{"formula": "NbTi2Si3C6", "sg": "P3m1, trigonal", "xc": "DFT-r2SCAN", "electronic density of states near the Fermi level (within about 0.4 eV) [states/eV per atom]": 0.247}